Calculated properties

Cu$_2$NiLa$_2$ (C2/m) was studied in DFT-r2SCAN, where its magnetic moment per atom equals 0.00 μB/atom.
Within r2SCAN+D4, ScTe$_3$ (P$\bar{3}$m1) is found to have a magnetic moment per atom of 0.00 μB/atom.